Simulation summary

Crystal  Space group  Case  Functional  Remark  Result
Ga$_5$AlAs$_6$  Cm  -1% (001) biaxial strain  GGA-PBE  -  hole eff. mass (directional harmonic avg.) 0.090 m_e; strain energy per atom 1.916 meV/atom; mean in-plane stress (negative in compression) -1.274 GPa
orthorhombic La$_2$Ti$_2$O$_7$  Cmc2$_1$  -2.4% uniaxial strain parallel to [010]  GGA-PBEsol  doubtful  hole eff. mass (directional harmonic avg.) 2.075 m_e
Y3LuO6  R3  +2.4% biaxial strain in the (0001) plane  GGA-PBE  -  hole eff. mass (directional harmonic avg.) 1.337 m_e; mean in-plane stress (negative in compression) 6.884 GPa
Ge2Sc2Te5  P-3m1  -  rev-vdW-DF2  -  hole eff. mass (directional harmonic avg.) 0.636 m_e
Ta3NbO10  Pm  -  GGA-PBEsol  doubtful  hole eff. mass (directional harmonic avg.) 2.155 m_e
Ge$_3$Sc$_2$Se$_3$Te$_3$  C2/m  -  r²SCAN  doubtful  hole eff. mass (directional harmonic avg.) 0.339 m_e
rutile HfO$_2$  -  +1.6% (001) biaxial strain  LDA  -  hole eff. mass (directional harmonic avg.) 2.043 m_e; strain energy per atom 7.039 meV/atom; mean in-plane stress (negative in compression) 6.111 GPa
Mg$_3$CdO$_4$  Pm$\bar{3}$m  -1% (001) biaxial strain  GLLB-SC  doubtful  hole eff. mass (directional harmonic avg.) 0.786 m_e
SrAl$_2$SnO$_6$  P$\bar{3}$m1  -  LDA  doubtful  hole eff. mass (directional harmonic avg.) 3.930 m_e
Bi$_2$FeAlO$_6$  R$\bar{3}$  +2% (0001) biaxial strain, out-of-plane dimension fixed  GGA-PBEsol  doubtful  hole eff. mass (directional harmonic avg.) 2.217 m_e
CdInAlO$_4$  Imma  +3% (001) biaxial strain  GGA-PBE  -  hole eff. mass (directional harmonic avg.) 1.391 m_e; strain energy per atom 10.09 meV/atom; mean in-plane stress (negative in compression) 4.291 GPa
WMoS$_3$Se  P3m1  +1.5% uniaxial strain parallel to [1$\bar{1}$00]  PBE+D3(BJ)  -  hole eff. mass (directional harmonic avg.) 0.775 m_e; strain energy per atom 2.592 meV/atom; uniaxial stress (+ tensile, − compressive) 3.155 GPa